Computed values

According to r²SCAN, rock-salt TaC (-1.5% biaxial strain parallel to (110), zero out-of-plane strain) has a lowest Γ-point phonon frequency excluding acoustic modes (imaginary reported as negative) of 562.3 cm^-1.
At the HISS level, Ga4SeTe5 in #166 (at the lattice parameters of Sb4SeTe5) shows a theoretical energy gap of 0.00 eV.
According to r²SCAN, Sr2CuZnO4 in #123 (biaxially strained by -1% in the (001) plane) has a density of electronic states g(E) within roughly 0.2 eV on either side of the Fermi level of 0.088 states/eV per atom, a total energy per atom referenced to zero strain of 2.189 meV per atom and an average in-plane stress (tensile positive) of -2.264 GPa.
According to r²SCAN, Mo2Cr3Fe in #166 (at 4 GPa) has a volume of 12.4 A^3/atom.